Calculations on a C atom (bonded to H and 3 C; one of 3 alike) of intact adsorbed Al(iBu)3 on hydroxylated α-Al2O3(0001) (15.3 bridging OH/nm²) (adsorbed at a surface density of 0.73 × 10¹⁴ per cm²) with r2SCAN on r2SCAN+rVV10 geometries yield a C Bader charge (ground state) of 0.07 e, a Bader atomic charge q(C) in the core-hole final state, hole charge counted of -1.05 e, a core-hole-induced increase in the adsorbate's Bader electron count (overestimates CT) of 0.07 and a range of initial-state C 1s core-level shifts among like atoms (max − min) of 0.08 eV.
Calculations on the first intermediate in the aqueous cleavage of the Si-Si bond of Si(OH)3-SiH2F (a cluster model of silicon) by HF (3 further explicit waters, etchant at 1 mol/L, associative path; at this point: adduct) with B3LYP-D4/C-PCM yield a Si–Si distance to the leaving group of 2.342 Å, a new-bond length d(Si–F) of 1.777 Å and an angle θ between the newly formed bond and the bond to the leaving group (LG) of 82 °.
Calculations on the abstraction CoH(PF3)4(g) + Cl(g) → Co(PF3)4(g) + HCl(g) with transition-state theory with Eckart tunneling on r2SCAN-D4//ωB97X-D3(BJ) (ωB97X-V for some structures) (remark: not checked against measurements; in ωB97M-V at 300 °C it's limited by collisions, so only an upper bound; overstated, as the saddle lies below the reactants) yield a log10 of the high-pressure-limit rate constant (cm³ molecule⁻¹ s⁻¹) at 100 °C of -9.4, a log10 of the high-pressure-limit rate constant (cm³ molecule⁻¹ s⁻¹) at 200 °C of -9.4, a log10 of the high-pressure-limit rate constant (cm³ molecule⁻¹ s⁻¹) at 300 °C of -9.3 and a log10 of the high-pressure-limit rate constant (cm³ molecule⁻¹ s⁻¹) at 400 °C of -9.3.
Calculations on single Zn atom on freestanding monolayer 1H-MoTe2 with a V_Mo defect with rev-vdW-DF2 on r2SCAN+rVV10 geometries (remark: the same calculation in r2SCAN+rVV10 missed its lab check) yield an E_bind at the most favourable binding site, free-atom reference, positive when bound of 1.64 eV, a relative energy of the permeation transition state (reference: isolated atom) of -0.13 eV, a ΔE_min (ref. adatom on pristine sheet) of -1.50 eV and an energy of the penetration transition state referenced to the adatom on the pristine sheet of 0.02 eV.
With HSE06, we obtain for a chromium atom occupying an aluminum lattice site in zinc-blende AlAs (net spin moment: 3 μB for charge 0, 4 μB for charge -1) a charge-state transition level (0/−) referenced to the VBM of 0.99 eV and a charge-state transition level (0/−) under the CBM of 1.10 eV.
Calculations on Ti(NMe2)4 adsorbed on Ge(100)-(2×1), with one H on each dimer atom (adsorbed without dissociation, 0.78/nm²) with RPBE-D3//r2SCAN+rVV10 (remark: not checked against measurements) yield an adsorption energy (negative if bound) of -0.62 eV.
With rev-vdW-DF2, we obtain for the reaction RuCp2* → Ru(cyclo[CCHCHCHCH])(Cp)* + H* on Ru(10-15) precovered with 11.8 H per nm² (supercell area of 1.69 nm²) (remark: this method missed its lab check on clean surfaces' barriers; it binds differently on the clean surface) a TS energy shift, covered minus clean surface, gas-referenced of 1.56 eV.
With RPBE//rev-vdW-DF2, we obtain for the reaction Mo(CH2CHCH2)Cp(CO)2* → Mo(cyclo[CCHCHCHCH])(CH2CHCH2)(CO)2* + H* on Mo(321) (remark: an adsorbate's ring lies on the surface, and has nearly left its metal) an energy barrier for the surface reaction from the adsorbed initial state of 0.99 eV.
Calculations on one H2 molecule in In2O3 in non-crystalline form (at one cell's bottleneck, in a ring of 3 In and 3 O atoms, centred 1.84 Å from the nearest atom of the undisturbed glass, closest contact H to O 1.87 Å, at the transition state) with r2SCAN+rVV10 (remark: a learned potential made the glass; for the intact gas, which may also react with the glass; a lower path may be missing) yield a rigid-host harmonic ω_max of the guest of 4050 1/cm, a harmonic wavenumber ν̃ of the 2nd highest guest mode in a rigid glass matrix of 1200 1/cm, a harmonic wavenumber ν̃ of the 3rd highest guest mode in a rigid glass matrix of 1010 1/cm, a 4th highest harmonic eigenfrequency of the guest with the glass immobilised of 710 1/cm and a 5th highest harmonic eigenfrequency of the guest with the glass immobilised of 610 1/cm.
With r²SCAN, we obtain for an α-In2Se3-type monolayer of AlGaSeTe2 with Te-Al-Se-Ga-Te stacking from the bottom (relative to the polar form with its fourfold metal at the bottom, AbCaB form (both metals sixfold, middle anion centred), on the polar lattice) (remark: not checked against measurements; the gap closes away from the polar form, so it's sensitive to the k-mesh; the polar form is unstable) a relative energy with respect to the polar structure of 592.91 meV per 5-atom cell.
With r2SCAN+rVV10//rev-vdW-DF2, we obtain for the reaction AlH3(N(CH3)3)* → AlH2(N(CH3)3)* + H* on Al-terminated γ-TiAl(110) precovered with 6.6 I per nm² (supercell area of 1.37 nm²) (remark: the same calculation in rev-vdW-DF2 missed its lab check on clean surfaces' barriers; the surface itself rearranges; the layer rearranges into a higher form than its reference, and a lower one may exist; may include a further rebuilding of the surface; no saddle was found on the path; the slab's lower magnetic state isn't used; it binds differently on the clean surface) a shift in the gas-referenced energy maximum of the proposed path relative to the clean surface of 0.65 eV.
Calculations on Sb on La's site in hexagonal La2O3 (P-3m1) (net spin 1 μB at charge -1 and 0 μB at charge -2, in a metastable form at charge -2) with r²SCAN (remark: one charge is never the lowest (negative U)) yield a mass-weighted lattice relaxation ΔQ between the -1 and -2 charge states of 3.90 amu^½ Å and a largest shift in atomic position between the relaxed -1 and -2 charge states of 0.30 Å.
With HSE06, we obtain for a zirconium atom occupying a silicon lattice site next to the oxygen self-interstitial in alpha-quartz SiO2 (charge +1, spin 1/2, about C1 symmetry, nucleus: Si with 4 O at 1.60 to 1.62 Å, 3.61 Å from the atom with the most spin) (remark: the isotropic part lacks core polarization) a weakest principal silicon-29 hyperfine coupling of 0.14 MHz, a ²⁹Si principal hyperfine coupling constant (intermediate in magnitude) of 0.98 MHz and a largest-magnitude principal component of A(²⁹Si) of 1.09 MHz.
Calculations on an O atom (neighbours Zn at 1.93 Å (which has 4 O), Zn at 1.93 Å (4 O), In at 2.02 Å (4 O)) in non-crystalline In-Zn oxide of metal composition In:Zn = 1:3 (defect-free, melt-quenched sample 6, broadened by 1 eV, energy scale aligned to the experimental peak of ZnO) with r2SCAN with half a core hole (remark: such values missed their lab check; a learned potential made the glass) yield a rising-edge energy at 0.25 Mb in the O K-edge absorption spectrum of 531.12 eV, a centre of gravity of the oxygen K-edge X-ray absorption spectrum over 528–548 eV of 538.70 eV, an O K-edge XAS peak position (1st of 2 peaks) of 536.3 eV and a photon energy of O K-edge absorption peak 2 of 2 of 543.0 eV.
With rev-vdW-DF2, we obtain for Ru(chd) adsorbed on Ru/Si-terminated CsCl-type RuSi(110) precovered with 14.4 Si per nm² (0.97 nm² cell, chd: 1,3-cyclohexadiene) (remark: the surface itself rearranges) a shortest Ru–Si bond length between adsorbate and surface of 2.33 Å, a longest Ru-C bond length in the adsorbate of 2.24 Å and a r_max(C–C), adsorbate-internal bonds of 1.54 Å.
With HSE06 on r2SCAN geometries, we obtain for a Zn atom (bonded to 5 O; to 6 O without the defect; 3.14 Å from the defect) at interstitial H (charge -1; as a hydroxyl; nearest metals Ga at 2.3 Å, Ga at 2.4 Å, Ga at 2.6 Å, Ga at 2.7 Å and Zn at 3.1 Å) in non-crystalline Ga-Zn oxide of metal composition Ga:Zn = 5:1 (remark: such values missed their lab check; a learned potential made the glass; metals trap two of the electrons) a ⁶⁷Zn NQCC (C_Q) of -13.3 MHz.
With rev-vdW-DF2, we obtain for CHCHCCHCHCC adsorbed on Al-terminated NiAl(100) a sum of net atomic Bader charges over the adsorbate of -4.71 e, a ΔΦ_ads at an area of 1.0 nm² per adsorbate of -0.22 eV and a highest harmonic wavenumber of the adsorbate of 2983 1/cm.
With RPBE ΔSCF on r2SCAN+rVV10 geometries, we obtain for an N atom (bonded to N, and to Co of the surface) of intact adsorbed N2 on clean (0001) surface of cobalt (adsorbed at a surface density of 1.19 × 10¹⁴ per cm²) (remark: not checked against measurements) a N 1s XPS BE shift (ref. N bonded to N in N2 gas, adsorbate-free surface WF added) of -4.84 eV.
With HSE06 on r2SCAN geometries, we obtain for an O atom (bonded to 1 In and 2 Ga at 1.85 to 2.07 Å) in non-crystalline In-Ga oxide of metal composition In:Ga = 1:5 (sample 7, generated by quenching, no defect introduced) (remark: such values missed their lab check; a learned potential made the glass) a nuclear quadrupole coupling constant C_Q of ¹⁷O of 6.58 MHz.
With r2SCAN on r2SCAN+rVV10 geometries, we obtain for a free-standing (100) film of 6 cation layers cut from antipolar orthorhombic (Pbca) ZrO2 (indexed on a 10.1 × 5.3 × 5.1 Å cell, with 3 H2O taken up on each face per 27 Å² cell) (remark: the same calculation in r2SCAN+rVV10 missed its lab check; the bare film is only metastable) an E_ads per H2O on the clean slab (negative if exothermic) of -1.316 eV.
Calculations on AlH(CH3)2* dissociation to Al(CH3)2* and H* on the Al/Ir-terminated IrAl(110) surface with 15.6 preadsorbed Ir atoms per nm² (supercell area of 1.02 nm²) with harmonic transition-state theory on r2SCAN+rVV10//rev-vdW-DF2 (remark: the same calculation in rev-vdW-DF2 missed its lab check on clean surfaces' barriers) yield a log10 of the probability of reaction per surface impingement from the gas at 300 °C of 0.0.
Calculations on the recoil ejection of InBr from the surface of a-InGaZnO4 with each replaced O exchanged for 2 Br, 3.4 per nm², starting from the bare surface (E_recoil = 8.879 eV applied to InBr as a whole along the outward surface normal, 3 In-O and 2 In-Br surface bonds, In 1.86 Å below the topmost atom, 1.16 nm² cell, 0 K, single trajectory, desorbing fragment = kicked atoms and any ligands dragged along, minus those lost) with r2SCAN molecular dynamics (remark: a learned potential made the glass) yield a normal kinetic energy of the departing fragment at 197.04 fs of 1.04 eV, a normal kinetic energy of the departing fragment at 248.04 fs of 0.91 eV, a normal kinetic energy of the departing fragment at 305.03 fs of 0.61 eV, a normal kinetic energy of the departing fragment at 377.03 fs of 0.55 eV and a normal kinetic energy of the departing fragment at 440.03 fs of 0.55 eV.
Calculations on ZnTe:Na (F-43m, N_Na = 2.8×10²⁰ cm⁻³, 1.56% of Zn sites) (periodic impurity array (q = 0), undoped r2SCAN+rVV10 latt. params., w/o SOC) with LAK on r2SCAN geometries (remark: the same calculation in HSE06 missed its lab check) yield a BM shift (undoped host, RBA, same hole density p) of 0.192 eV, a Drude effective mass for an equal density of holes in the rigid bands of the undoped host of 0.517 m0 and an unscreened plasma energy of the undoped host in the rigid-band approximation at the same hole concentration of 0.861 eV.
With ωB97X-D3(BJ), we obtain for the reactant complex of the gas-phase protolysis WOF4 + CH3C(O)OH → WO(CH3C(O)O)F3 + HF (total electron spin 0) a r(H–F) for the bond made in the reaction of 1.72 Å and a Mayer bond order of the H–F bond formed in the reaction of 0.07.